Calculated properties

HSE06 band edges on the r²SCAN+rVV10 line-up run on (0001)-oriented wurtzite Al0.67Sc0.33N between short-circuited aluminum-terminated CoAl(001) electrodes, 8 cation monolayers, alloy ordered with zigzag chains of the minor cation, misfit taken up by straining the CsCl-type CoAl, atomically abrupt interfaces, no domain walls (remark: this method missed its lab check; sensitive to spin) finished: electron barrier height for polarization directed away from the interface = 0.97 eV, electron barrier Φ_e at the interface with positive bound polarization charge = 1.88 eV, hole barrier Φ_h at the interface with negative bound polarization charge = 3.33 eV, hole injection barrier at the electrode to which the polarization points = 2.42 eV
DFT-PBEsol run on an SnS-type monolayer of SnTe, at -1% biaxial strain, relaxed from a polar start (remark: not checked against measurements; it has no polar well) finished: armchair-direction cell parameter = 4.428 angstrom, zigzag-direction cell parameter = 4.428 angstrom, geometric thickness (between the outermost planes of atomic centers) = 3.18 angstrom, polar shift of the metal sublattice along the armchair direction = 0.000 angstrom, 2D stress in the armchair direction (tensile positive) = -0.80 N/m, zigzag 2D stress σ_zig (positive = tensile) = -0.80 N/m
harmonic transition-state theory on RPBE//rev-vdW-DF2 run on the reaction cyclo[CH2CH2CHCHCH]* → CpH* + H* on Si-terminated tetragonal MoSi2(112) finished: common logarithm of the rate constant of the back reaction in s⁻¹ per site, at 300 °C and unit coverages = 4.2
DFT-r2SCAN run on a-In-Ga-O (cation ratio In:Ga = 3:1), In atom (bonded to 6 O; 3.26 Å from the defect) at an O vacancy holding two H (charge +2; as one H on metal and a hydroxyl; the missing O was bonded to 2 In and 2 Ga; nearest metals Ga at 2.0 Å, In at 2.2 Å, Ga at 2.2 Å, In at 2.7 Å and Ga at 3.4 Å) (remark: not checked against measurements; a learned potential made the glass; without the cell's charged background, about 0.2 eV higher per unit of positive charge; with the core hole its sign may differ) finished: initial-state chemical shift of the In 1s binding energy from its mean in the defect-free film = -0.20 eV, In 1s BE shift (initial state only, same atom, defective minus pristine) = 0.01 eV
DFT-r2SCAN run on ZrN (space group Fm-3m), free-standing 1.37 nm thick (100) film, 6 atomic layers (remark: not checked against measurements) finished: energy per atom relative to the bulk crystal at 0 K = 0.167 eV atom⁻¹, excess energy per unit nominal surface area at 0 K = 1.53 J/m^2
ωB97M(2)//PBE0-D3(BJ) run on gas-phase reaction InH2(SMe) → InH + MeSH (remark: not checked against measurements) finished: single-step barrier height in enthalpy at 298 K = 194.3 kJ mol⁻¹
HSE06 + Boltzmann transport with a constant mean free path run on tetragonal tin monophosphide, crystal structure from r2SCAN (remark: the same calculation in r2SCAN missed its lab check; so anisotropic that a polycrystal's value can lie far from the mean) finished: n_H(295 K) from the magnitude of the mean Hall coefficient = 2.15 ×10²² cm⁻³, Hall mobility per nm of mean free path at 295 K = 2.30 cm²/Vs
LAK run on Pd5InSe (space group #123), crystal structure from r2SCAN finished: a-axis ρ₀λ figure of merit in the constant-mean-free-path approximation = 21.4 ×10⁻¹⁶ Ω m², product of bulk resistivity and electron mean free path for current along c, with constant mean free path = 22.2 ×10⁻¹⁶ Ω m², constant-mean-free-path ρλ (harmonic mean over the three principal axes) = 21.6 ×10⁻¹⁶ Ω m²
optB88-vdW//rev-vdW-DF2 run on splitting of surface-bound OH into adsorbed hydrogen and oxygen atoms on Al-terminated RuAl(100) (remark: the same calculation in rev-vdW-DF2 missed its lab check) finished: forward activation barrier from the adsorbed reactant = 0.99 eV
r²SCAN on HSE06 geometries run on zinc blende Si0.5Ge0.5, carbon substitutional on silicon complexed with a silicon-site vacancy, an ordered alloy, charge -1, spin 1/2, about Cs symmetry, nucleus: Si with 4 Ge at 2.40 to 2.41 Å, 2.41 Å from the atom with the most spin, mean of 2 alike (remark: the ground state is unsure; may be spin-contaminated) finished: integrated spin magnetization in the atom's Voronoi volume = 0.049 electrons
ωB97M-V//ωB97X-D3(BJ) run on the gas-phase dissociation ZrClI⁺ → ZrCl⁺ + I (remark: not checked against measurements) finished: fragmentation energy at 0 K = 3.21 eV
RPBE//rev-vdW-DF2 run on Al(CH3)/Ru(10-15), in-plane cell area 1.35 nm² (remark: not checked against measurements; at best metastable in rev-vdW-DF2) finished: mean energy of formation per adsorbate from Al(s), CH4(g) and H2(g) at 7.4 per nm² = -0.74 eV, mean energy of formation per adsorbate from Al(s), CH4(g) and H2(g) at 10.3 per nm² = -0.38 eV
r²SCAN (VASP) run on gallium arsenide (space group #216), Sb on As's site at the antiphase boundary on (110), after in-plane rigid-body translation from the ideal configuration, in the 0 charge state finished: relaxation volume far from the fault = 10.9 Å³
rev-vdW-DF2 run on Si(001)-(2×1) slab with the remaining surface sites passivated by hydrogen, band of the bend of GeH bonded to Ge and two Si (2 modes per cell) at the reacting site after the step AsH3(g) → AsH2* + H* (at the two atoms of one dimer (bare Ge and bare Ge)), in-plane cell area of 2.4 nm² (remark: not checked against measurements; the product may have lower forms) finished: IR intensity per cell with the field normal to the surface = 0.2 km/mol
RPBE//rev-vdW-DF2 run on AlClI2 adsorbed on Al-terminated θ-CuAl2(001) (remark: the same calculation in rev-vdW-DF2 missed its lab check) finished: adsorption energy ΔE_ads (exothermic negative) = -1.29 eV, E_f (vs. Al(s), HCl(g), HI(g), H2(g)) = -4.03 eV
transition-state theory on HSE06-D3(BJ)//r²SCAN+rVV10 run on a-Si2N2O with mixed termination (1.7 NH2 + 3.4 OH + 3.4 NH per nm²), reaction N-H* + HfCp(NMe2)3 → N-Hf(C5H5)(NMe2)2* + HNMe2 (HfCp(NMe2)3 = (cyclopentadienyl)tris(dimethylamido)hafnium), 1.18 nm² slab cell, gas phase at 10 Pa (remark: r2SCAN+rVV10 missed its lab check on sticking probabilities; a lower path may exist; its edge-sharing tetrahedra may be unusually reactive; one patch of a glass that a learned potential made; the slab has a lower form; with estimated vibrations) finished: log10 k_fwd (k_fwd in s⁻¹, adsorbed reactant) at 250 °C = 6.7
r²SCAN+rVV10 run on β-Si3N4(0001) with 6.0 × 10¹⁴ cm⁻² OH and 6.0 × 10¹⁴ cm⁻² NH, reaction O-H* + SiMe2(NMe2)2 → O-SiMe2(NMe2)* + HNMe2 (SiMe2(NMe2)2 = bis(dimethylamino)dimethylsilane), A = 1.50 nm² per cell (remark: the slab has a lower form) finished: d_TS(H–N) of the bond formed in the reaction = 1.01 angstrom, d_TS(Si–O) of the bond formed in the reaction = 1.81 angstrom, d_TS(O–H) of the bond cleaved in the reaction = 2.29 angstrom, d_TS(Si–N) of the bond cleaved in the reaction = 2.22 angstrom, lower bound on the saddle-point imaginary frequency = 44 cm-1, zero-point energy of the transition state less that of the separated reactants = 0.13 eV
B2GP-PLYP-D3(BJ)//ωB97X-D3(BJ) run on gas-phase dissociative ionization e⁻ + AlBr3(SMe2) → AlBr3 + Me2S⁺ + 2 e⁻ (remark: not checked against measurements) finished: thermochemical onset at 0 K = 9.83 eV
HSE06-D3(BJ)//r²SCAN+rVV10 run on amorphous Al2O3 with 7.2 OH/nm², reaction Mo(cht)(CO)3 → Mo(cht)(CO)2* + CO (Mo(cht)(CO)3 = tricarbonyl(cycloheptatriene)molybdenum) at a full inhibitor layer of ethanol (bound by EtOH + OH* → C2H5O* + H2O; 5.4 per nm²), A = 1.11 nm² per cell (remark: not checked against measurements; from a constrained structure, not a true saddle; one patch of a glass that a learned potential made; the slab has a lower form) finished: transition-state energy relative to the separated reactants = 4.72 eV, activation energy E_a referenced to the adsorbed state = 5.38 eV, E_TS(inhibited) − E_TS(uninhibited), each at its best site = 4.45 eV
ωB97M-V//PBE0-D3(BJ) run on gas-phase reaction SiH3(NsBu2) + H2O → SiH3(OH) + HNsBu2 (remark: not checked against measurements) finished: reaction enthalpy change, ΔH_rxn (298 K) = -42.1 kJ mol⁻¹, Gibbs energy change on reaction at 298 K and 1 bar = -50 kJ mol⁻¹, Gibbs energy change on reaction at 500 K and 1 bar = -56 kJ mol⁻¹, Gibbs energy change on reaction at 700 K and 1 bar = -62 kJ mol⁻¹
transition-state theory on HSE06-D3(BJ)//r²SCAN+rVV10 run on amorphous SiO2 with 4.1 Si-CH3 per nm², reaction HfCl4 → HfCl3* + Cl*, 1.45 nm² cell, gas at 10 Pa (remark: r2SCAN+rVV10 missed its lab check on sticking probabilities; an unconfirmed saddle; may include the release of crowding strain; one patch of a glass that a learned potential made; the slab may have a lower form; with estimated vibrations) finished: log10 of the site-normalized net reaction rate in s⁻¹ at 150 °C, with competing channels neglected = -11.7, log10 of the site-normalized net reaction rate in s⁻¹ at 250 °C, with competing channels neglected = -9.4, log10 of the site-normalized net reaction rate in s⁻¹ at 350 °C, with competing channels neglected = -7.9, log10 of the site-normalized net reaction rate in s⁻¹ at 450 °C, with competing channels neglected = -6.7
B2GP-PLYP-D3(BJ)//ωB97X-D3(BJ) run on gas-phase dissociative ionization e⁻ + PH2Et → PHEt + H⁺ + 2 e⁻ (remark: not checked against measurements) finished: thermochemical onset at 0 K = 16.93 eV
DFT-r2SCAN run on fcc Cu Σ3(111)[1-10] symmetrical tilt grain boundary with Ta solute, solute replacing Cu at the GB plane, 0.66 nm² of boundary per solute atom (remark: this method missed its lab check) finished: segregation energy relative to a substitutional site in bulk Cu (negative = favorable segregation) = 0.05 eV
harmonic transition-state theory on optB88-vdW//rev-vdW-DF2 run on conversion of adsorbed CH3CH2OH and adsorbed chlorine into adsorbed CH3CH2O and adsorbed HCl on Co(0001) (remark: the same calculation in rev-vdW-DF2 missed its lab check on barriers) finished: log10(k_f/s⁻¹) at 200 °C, per site at unit coverages = 2.5, log10(k_f/s⁻¹) at 300 °C, per site at unit coverages = 4.3, log10(k_f/s⁻¹) at 400 °C, per site at unit coverages = 5.6, common logarithm of the rate constant of the back reaction in s⁻¹ per site, at 300 °C and unit coverages = 10.7
r²SCAN-D4/SMD//B3LYP-D4 run on wet-etch step in which aqueous F⁻ breaks the Si-O bond of SiH2(OSiH3)-OSiH3 (a cluster representing HSQ), 3 added explicit waters, c(etchant) = 1 mol/L, along the associative path (remark: this method missed its lab check; no saddle was found, so a constrained structure stands in for it) finished: relative Gibbs energy of TS1 (Si-F formation, 25 °C, separated reactants taken as zero) = 124.5 kJ mol⁻¹, ΔG of TS2 vs. separated reactants (Si–O cleavage, 25 °C) = 61.3 kJ mol⁻¹
LAK on r²SCAN geometries run on amorphous In-Ga-Zn oxide (In:Ga:Zn = 1:1:2), O atom (bonded to 1 In, 1 Ga and 1 Zn; 2.99 Å from the defect) at an O vacancy (charge +2; the missing O was bonded to 1 In and 2 Ga; nearest metals In at 2.2 Å, Ga at 3.0 Å, Ga at 3.0 Å, Zn at 3.1 Å and Ga at 3.4 Å) (remark: such values missed their lab check; a learned potential made the glass) finished: electric quadrupole coupling constant C_Q of the O-17 nucleus = 5.83 MHz
B2GP-PLYP-D3(BJ)//ωB97X-D3(BJ) run on gaseous SnCl2(NMe3), name: dichloro(trimethylamine)tin (remark: not checked against measurements) finished: ionization energy without geometry relaxation = 8.81 eV, first adiabatic ionization energy = 8.36 eV, adiabatic EA (anion relaxes to weakly associated fragments) = 0.54 eV, vertical electron detachment energy of the weakly bound anionic fragment complex = 1.84 eV
ωB97M-V//r²SCAN+rVV10 run on gaseous GaF2Br (remark: only r2SCAN+rVV10 has a lab check's verdict) finished: energy change on forming the dimer from two monomers, per dimer = -1.72 eV
PBE0-D3(BJ) run on gas-phase reaction ScBr3 + NH3 → ScBr2(NH2) + HBr (remark: not checked against measurements) finished: reaction enthalpy change, ΔH_rxn (298 K) = 92.3 kJ mol⁻¹, molar reaction entropy Δ_rS_m at 298 K and 1 bar = 10 J/(mol K)
HSE06 on r²SCAN+rVV10 geometries run on Pca2_1 Hf0.5Zr0.5O2:(Gd,Sc) with 6.25% Gd and 6.25% Sc on the cation sublattice and 3.12% charge-compensating V_O on the O sublattice, σ = 0, one Hf14Zr14Gd2Sc2O62 SQS supercell, coherent polarization reversal with polar/spacer layer exchange (remark: not checked against measurements; the polar phase is strongly distorted) finished: switching barrier E_b = 34.8 meV per formula unit
CCSD(T)//PBE0-D3(BJ) run on gas-phase reaction SiH3Me + NH3 → SiH3(NH2) + CH4 (remark: not checked against measurements; the barrier from the reactants' complex may be much higher) finished: single-step enthalpy of the transition state relative to separated reactants at 298 K = 212.7 kJ mol⁻¹
DFT-PBEsol run on tetragonal (P42/nmc) Hf0.5Zr0.5O2, clamped to the polar phase's (011) plane at -1% biaxial strain, in its own lowest orientation, one quasi-random Hf16Zr16O64 cell (remark: the same calculation in r2SCAN+rVV10 missed its lab check; functionals disagree widely) finished: average clamped static dielectric constant = 81.6, clamped out-of-plane static dielectric constant with the c axis lying in the film plane = 169.2, smallest principal static relative permittivity, strain-clamped = 18.8, second-largest principal static permittivity at constant strain = 56.8, highest principal static k value at fixed strain = 169.2